DFT results

Calculations on an isolated pair of neutral Cu and Ag atoms (lowest electronic state found, relative to the separate atoms) with scalar-relativistic r2SCAN (remark: not checked against measurements) yield an interaction energy at a separation of 1.3 Å of 36.09 eV, an interaction energy at a separation of 1.4 Å of 22.12 eV, an interaction energy at a separation of 1.5 Å of 13.14 eV, an interaction energy at a separation of 1.6 Å of 7.369 eV, an interaction energy at a separation of 1.8 Å of 1.313 eV and an interaction energy at a separation of 2 Å of -1.058 eV.
Calculations on an isolated system of one neutral hydrogen atom and one neutral aluminum atom (lowest-lying state found, measured from the free-atom dissociation limit) with scalar-relativistic LDA (remark: not checked against measurements) yield an interaction energy at a separation of 0.6 Å of 32.42 eV, an interaction energy at a separation of 0.7 Å of 20.26 eV, an interaction energy at a separation of 0.8 Å of 12.02 eV, an interaction energy at a separation of 0.9 Å of 6.473 eV, an interaction energy at a separation of 1 Å of 2.773 eV and an interaction energy at a separation of 1.1 Å of 0.335 eV.
Calculations on an isolated pair of neutral C and Na atoms (lowest electronic state found, relative to the separate atoms) with scalar-relativistic PBE0 (remark: not checked against measurements) yield an interaction energy at a separation of 1.3 Å of 6.426 eV, an interaction energy at a separation of 1.4 Å of 4.242 eV, an interaction energy at a separation of 1.5 Å of 2.176 eV, an interaction energy at a separation of 1.6 Å of 0.663 eV, an interaction energy at a separation of 1.8 Å of -1.108 eV and an interaction energy at a separation of 2 Å of -1.841 eV.
With scalar-relativistic r2SCAN, we obtain for an isolated system of one neutral magnesium atom and one neutral manganese atom (lowest-lying state found, measured from the free-atom dissociation limit) (remark: not checked against measurements) an interaction energy at a separation of 1.6 Å of 6.303 eV, an interaction energy at a separation of 1.8 Å of 3.517 eV, an interaction energy at a separation of 2 Å of 1.764 eV, an interaction energy at a separation of 2.2 Å of 0.833 eV, an interaction energy at a separation of 2.4 Å of 0.396 eV and an interaction energy at a separation of 2.6 Å of 0.210 eV.
Calculations on an isolated system of one neutral sulfur atom and one neutral selenium atom (lowest-lying state found, measured from the free-atom dissociation limit) with scalar-relativistic MP2 (remark: not checked against measurements) yield an interaction energy at a separation of 0.4 Å of 1980.5 eV, an interaction energy at a separation of 0.45 Å of 1464.9 eV, an interaction energy at a separation of 0.5 Å of 1092.8 eV, an interaction energy at a separation of 0.6 Å of 602.4 eV, an interaction energy at a separation of 0.7 Å of 353.4 eV and an interaction energy at a separation of 0.8 Å of 221.8 eV.
Calculations on an isolated pair of neutral Zr and Ag atoms (lowest electronic state found, relative to the separate atoms) with scalar-relativistic r2SCAN (remark: not checked against measurements; r2SCAN's free Zr atom has a configuration that isn't the lowest in CCSD(T)) yield an interaction energy at a separation of 1.8 Å of 5.397 eV, an interaction energy at a separation of 2 Å of 1.361 eV, an interaction energy at a separation of 2.2 Å of -0.521 eV and an interaction energy at a separation of 2.4 Å of -1.357 eV.
With scalar-relativistic Hartree-Fock, we obtain for an isolated system of one neutral sodium atom and one neutral aluminum atom (lowest-lying state found, measured from the free-atom dissociation limit) (remark: not checked against measurements) an interaction energy at a separation of 0.35 Å of 966.5 eV, an interaction energy at a separation of 0.4 Å of 693.1 eV, an interaction energy at a separation of 0.45 Å of 516.9 eV, an interaction energy at a separation of 0.5 Å of 400.5 eV, an interaction energy at a separation of 0.6 Å of 264.7 eV and an interaction energy at a separation of 0.7 Å of 159.7 eV.
With scalar-relativistic LDA, we obtain for an isolated system of one neutral cadmium atom and one neutral xenon atom (lowest-lying state found, measured from the free-atom dissociation limit) (remark: not checked against measurements) an interaction energy at a separation of 3.75 Å of -0.062 eV.
Calculations on an isolated pair of neutral W and Tl atoms (lowest electronic state found, relative to the separate atoms) with scalar-relativistic Hartree-Fock (remark: not checked against measurements) yield an interaction energy at a separation of 0.45 Å of 7887.6 eV, an interaction energy at a separation of 0.5 Å of 5497.9 eV, an interaction energy at a separation of 0.6 Å of 2824.5 eV, an interaction energy at a separation of 0.7 Å of 1570.8 eV, an interaction energy at a separation of 0.8 Å of 914.1 eV and an interaction energy at a separation of 0.9 Å of 551.4 eV.
Calculations on an isolated system of one neutral carbon atom and one neutral antimony atom (lowest-lying state found, measured from the free-atom dissociation limit) with scalar-relativistic MP2 (remark: not checked against measurements) yield an interaction energy at a separation of 0.2 Å of 5878.8 eV, an interaction energy at a separation of 0.25 Å of 3665.1 eV, an interaction energy at a separation of 0.3 Å of 2406.2 eV, an interaction energy at a separation of 0.35 Å of 1662.9 eV, an interaction energy at a separation of 0.4 Å of 1200.0 eV and an interaction energy at a separation of 0.45 Å of 887.0 eV.
With scalar-relativistic r2SCAN, we obtain for an isolated system of one neutral zirconium atom and one neutral niobium atom (lowest-lying state found, measured from the free-atom dissociation limit) (remark: not checked against measurements) an interaction energy at a separation of 0.3 Å of 9995.0 eV, an interaction energy at a separation of 0.35 Å of 6728.0 eV, an interaction energy at a separation of 0.4 Å of 4781.9 eV, an interaction energy at a separation of 0.45 Å of 3394.5 eV, an interaction energy at a separation of 0.5 Å of 2424.8 eV and an interaction energy at a separation of 0.6 Å of 1341.7 eV.
Calculations on an isolated pair of neutral P and Rh atoms (lowest electronic state found, relative to the separate atoms) with scalar-relativistic r2SCAN (remark: not checked against measurements) yield an interaction energy at a separation of 0.5 Å of 1246.4 eV, an interaction energy at a separation of 0.6 Å of 712.7 eV, an interaction energy at a separation of 0.7 Å of 432.7 eV, an interaction energy at a separation of 0.8 Å of 268.8 eV, an interaction energy at a separation of 0.9 Å of 163.6 eV and an interaction energy at a separation of 1 Å of 97.85 eV.
With scalar-relativistic CCSD(T), we obtain for an isolated system of one neutral neon atom and one neutral tellurium atom (lowest-lying state found, measured from the free-atom dissociation limit) (remark: not checked against measurements) an interaction energy at a separation of 3 Å of 0.080 eV and an interaction energy at a separation of 3.25 Å of 0.028 eV.
With scalar-relativistic LDA, we obtain for an isolated system of one neutral silicon atom and one neutral bismuth atom (lowest-lying state found, measured from the free-atom dissociation limit) (remark: not checked against measurements; lacks spin-orbit coupling, which matters here) an interaction energy at a separation of 1.6 Å of 8.996 eV, an interaction energy at a separation of 1.8 Å of 1.187 eV, an interaction energy at a separation of 2 Å of -2.245 eV and an interaction energy at a separation of 2.2 Å of -3.449 eV.
Calculations on an isolated pair of neutral Li and Rh atoms (lowest electronic state found, relative to the separate atoms) with scalar-relativistic r2SCAN (remark: not checked against measurements) yield an interaction energy at a separation of 0.35 Å of 807.8 eV, an interaction energy at a separation of 0.4 Å of 566.1 eV, an interaction energy at a separation of 0.45 Å of 404.7 eV, an interaction energy at a separation of 0.5 Å of 295.4 eV, an interaction energy at a separation of 0.6 Å of 166.3 eV and an interaction energy at a separation of 0.7 Å of 98.43 eV.
Calculations on an isolated pair of neutral Sc and Te atoms (lowest electronic state found, relative to the separate atoms) with scalar-relativistic CCSD(T) (remark: not checked against measurements) yield an interaction energy at a separation of 0.7 Å of 621.3 eV, an interaction energy at a separation of 0.8 Å of 393.1 eV, an interaction energy at a separation of 0.9 Å of 260.7 eV, an interaction energy at a separation of 1 Å of 177.5 eV, an interaction energy at a separation of 1.1 Å of 121.2 eV and an interaction energy at a separation of 1.2 Å of 81.65 eV.
With scalar-relativistic CCSD(T), we obtain for an isolated system of one neutral yttrium atom and one neutral cadmium atom (lowest-lying state found, measured from the free-atom dissociation limit) (remark: not checked against measurements) an interaction energy at a separation of 0.45 Å of 3737.4 eV, an interaction energy at a separation of 0.5 Å of 2726.8 eV, an interaction energy at a separation of 0.6 Å of 1565.5 eV, an interaction energy at a separation of 0.7 Å of 941.3 eV, an interaction energy at a separation of 0.8 Å of 564.3 eV and an interaction energy at a separation of 0.9 Å of 342.6 eV.
With scalar-relativistic MP2, we obtain for an isolated system of one neutral calcium atom and one neutral ruthenium atom (lowest-lying state found, measured from the free-atom dissociation limit) (remark: not checked against measurements) an interaction energy at a separation of 0.3 Å of 6152.3 eV, an interaction energy at a separation of 0.35 Å of 4187.0 eV, an interaction energy at a separation of 0.4 Å of 2906.8 eV, an interaction energy at a separation of 0.45 Å of 2088.1 eV, an interaction energy at a separation of 0.5 Å of 1539.3 eV and an interaction energy at a separation of 0.6 Å of 885.3 eV.
Calculations on an isolated pair of neutral Br and Bi atoms (lowest electronic state found, relative to the separate atoms) with scalar-relativistic PBE0 (remark: not checked against measurements; lacks spin-orbit coupling, which matters here) yield an interaction energy at a separation of 1.8 Å of 7.985 eV, an interaction energy at a separation of 2 Å of 1.466 eV, an interaction energy at a separation of 2.2 Å of -1.431 eV and an interaction energy at a separation of 2.4 Å of -2.526 eV.
With scalar-relativistic ωB97M-V, we obtain for an isolated pair of neutral N and Ba atoms (lowest electronic state found, relative to the separate atoms) (remark: not checked against measurements) an interaction energy at a separation of 0.2 Å of 7170.0 eV, an interaction energy at a separation of 0.25 Å of 4418.3 eV, an interaction energy at a separation of 0.3 Å of 2915.3 eV, an interaction energy at a separation of 0.35 Å of 2032.0 eV, an interaction energy at a separation of 0.4 Å of 1460.8 eV and an interaction energy at a separation of 0.45 Å of 1064.1 eV.
With scalar-relativistic MP2, we obtain for an isolated pair of neutral B and Ir atoms (lowest electronic state found, relative to the separate atoms) (remark: not checked against measurements; lacks spin-orbit coupling, which matters here) an interaction energy at a separation of 0.7 Å of 191.5 eV, an interaction energy at a separation of 0.8 Å of 111.4 eV, an interaction energy at a separation of 0.9 Å of 63.61 eV, an interaction energy at a separation of 1 Å of 34.55 eV, an interaction energy at a separation of 1.1 Å of 17.38 eV and an interaction energy at a separation of 1.2 Å of 7.036 eV.
Calculations on an isolated pair of neutral Cr and Cu atoms (lowest electronic state found, relative to the separate atoms) with scalar-relativistic r2SCAN (remark: not checked against measurements) yield an interaction energy at a separation of 0.6 Å of 595.9 eV, an interaction energy at a separation of 0.7 Å of 333.5 eV, an interaction energy at a separation of 0.8 Å of 198.0 eV, an interaction energy at a separation of 0.9 Å of 121.0 eV, an interaction energy at a separation of 1 Å of 74.61 eV and an interaction energy at a separation of 1.1 Å of 46.29 eV.
Calculations on an isolated system of one neutral aluminum atom and one neutral indium atom (lowest-lying state found, measured from the free-atom dissociation limit) with scalar-relativistic ωB97M-V (remark: not checked against measurements) yield an interaction energy at a separation of 0.2 Å of 11311.9 eV, an interaction energy at a separation of 0.25 Å of 6959.1 eV, an interaction energy at a separation of 0.3 Å of 4615.3 eV, an interaction energy at a separation of 0.35 Å of 3217.6 eV, an interaction energy at a separation of 0.4 Å of 2276.7 eV and an interaction energy at a separation of 0.45 Å of 1634.7 eV.
Calculations on an isolated pair of neutral Mn and Pt atoms (lowest electronic state found, relative to the separate atoms) with scalar-relativistic Hartree-Fock (remark: not checked against measurements; lacks spin-orbit coupling, which matters here) yield an interaction energy at a separation of 1.6 Å of 11.97 eV, an interaction energy at a separation of 1.8 Å of 4.781 eV and an interaction energy at a separation of 2 Å of 1.492 eV.